one chlorine atom on free-standing monolayer hexagonal BN with a B monovacancy whose 3 surrounding atoms are replaced by O | transition-state theory on RPBE-D3(0) on r²SCAN+rVV10 geometries (remark: not checked against measurements; bonds of the sheet break open; the atom probably desorbs more easily than it passes; rough, by a factor of ten or more; no tunnelling) | log10 of the rate constant in s⁻¹ for crossing the barrier through the sheet from the landing site at 25 °C -46.4 | log10 of the rate constant in s⁻¹ for crossing the barrier through the sheet from the landing site at 400 °C -14.5
one O2 molecule on free-standing monolayer h-BN with a ten-atom hole (two fused rings) whose 8 rim atoms each carry one H, the relaxed defect's two sides differ, and one is called the upper | transition-state theory on r²SCAN+rVV10 (remark: not checked against measurements; the molecule can also react with the sheet; rough, by a factor of ten or more; no tunnelling) | log10 of the number of permeation-barrier crossings per pore per second from feed gas at 1 bar and 25 °C 5.1 | log10 of the frequency factor in s⁻¹ for passage through a single pore from the gas at 1 bar, 25 °C 5.9 | log10 of the number of permeation-barrier crossings per pore per second from feed gas at 1 bar and 400 °C 6.1 | log10 of the frequency factor in s⁻¹ for passage through a single pore from the gas at 1 bar, 400 °C 6.4
one hydrogen atom on suspended defect-free monolayer 1H-MoS2 | transition-state theory on r²SCAN+rVV10 (remark: not checked against measurements; the atom probably desorbs more easily than it passes; rough, by a factor of ten or more; no tunnelling) | log10 of the rate constant in s⁻¹ for crossing the barrier through the sheet from the landing site at 25 °C -3.0 | log10 of the prefactor for crossing the barrier through the sheet in s⁻¹, from where it lands, 25 °C 13.6 | log10 of the rate constant in s⁻¹ for crossing the barrier through the sheet from the landing site at 400 °C 6.0 | log10 of the prefactor for crossing the barrier through the sheet in s⁻¹, from where it lands, 400 °C 13.3
one S atom on free-standing graphene with a single C vacancy whose 3 rim atoms are replaced by N | transition-state theory on HSE06-D3(BJ) on r²SCAN+rVV10 geometries (remark: not checked against measurements; bonds of the sheet break open; the atom probably desorbs more easily than it passes; rough, by a factor of ten or more; no tunnelling) | log10 of the rate constant in s⁻¹ for crossing the barrier through the sheet from the landing site at 25 °C -42.9 | log10 of the rate constant in s⁻¹ for crossing the barrier through the sheet from the landing site at 400 °C -11.9
one O atom on isolated graphene with one C6 ring removed and the dangling bonds of its 6 rim carbons each saturated by one F | transition-state theory on r²SCAN+rVV10 (remark: not checked against measurements; only between two bound sites, not for getting free; rough, by a factor of ten or more; no tunnelling) | log10 of the rate constant in s⁻¹ for crossing the barrier through the sheet from the landing site at 25 °C -6.8 | log10 of the prefactor for crossing the barrier through the sheet in s⁻¹, from where it lands, 25 °C 12.8 | log10 of the rate constant in s⁻¹ for crossing the barrier through the sheet from the landing site at 400 °C 4.2 | log10 of the prefactor for crossing the barrier through the sheet in s⁻¹, from where it lands, 400 °C 12.9
one F atom on free-standing graphene with a divacancy rebuilt as three pentagons and three heptagons | transition-state theory on rev-vdW-DF2 on r²SCAN+rVV10 geometries (remark: not checked against measurements; bonds of the sheet break open; the atom probably desorbs more easily than it passes; rough, by a factor of ten or more; no tunnelling) | log10 of the rate constant in s⁻¹ for crossing the barrier through the sheet from the landing site at 25 °C -63.6 | log10 of the rate constant in s⁻¹ for crossing the barrier through the sheet from the landing site at 400 °C -21.3
one H atom on free-standing monolayer h-BN with a 21.8° tilt grain boundary of pentagons and heptagons containing B–B bonds, the relaxed defect's two sides differ, and one is called the upper | transition-state theory on RPBE-D3(0) on r²SCAN+rVV10 geometries (remark: not checked against measurements; the atom probably desorbs more easily than it passes; rough, by a factor of ten or more; no tunnelling) | decadic log of the permeation rate constant (s⁻¹) from the landing site, approach from above, 25 °C -16.0 | decadic log of the permeation rate constant (s⁻¹) from the landing site, approach from above, 400 °C 0.3
single Cl atom on free-standing monolayer 1H-WSe2 with two Se vacancies, one per face, as close together as possible | transition-state theory on RPBE-D3(0) on r²SCAN+rVV10 geometries (remark: not checked against measurements; bonds of the sheet break open; rough, by a factor of ten or more; no tunnelling) | log10 of the rate constant in s⁻¹ for crossing the barrier through the sheet from the landing site at 25 °C -41.5 | log10 of the rate constant in s⁻¹ for crossing the barrier through the sheet from the landing site at 400 °C -11.4